Calculated properties

When the reaction O-H* + SiMe4 → O-SiMe3* + CH4 (first ligand exchange) on OH-functionalized amorphous SiO₂ (4.1 groups/nm²) (simulation cell of area 1.45 nm²) is calculated with transition-state theory on HSE06-D3(BJ)//r2SCAN+rVV10 with a CCSD(T) cluster correction (remark: r2SCAN+rVV10 missed its lab check on barriers; one patch of a glass that a learned potential made; the reference surface relaxed to a lower form), the log10 of the rate constant of crossing the barrier in s⁻¹ (from the adsorbed state, 300 °C) is -2.1 and the log10 of the rate constant of crossing the barrier in s⁻¹ (from the adsorbed state, 400 °C) is 0.2.